bcc Mo Σ5 (210)[001] symmetrical tilt grain boundary with Ca impurity, 0.89 nm² per solute atom
functional: r²SCAN
remark: not checked against measurements
energy change on moving the solute from a substitutional site in bulk Mo to its most stable site on either fracture surface: -4.74 eV